Calculated properties

Calculations on Rh replacing Hf in monoclinic HfO2 (spin-polarized, total moment 1 μB at charge state -2 and 0 μB at charge state -3, not the lowest-energy structure but a metastable one at charge state -3) with DD-r2SCAN (remark: a lower electronic state was found; such values missed their lab check) yield a relaxation energy (charge -2, from the geometry of charge -3) of 2.15 eV and a relaxation energy (charge -3, from the geometry of charge -2) of 1.83 eV.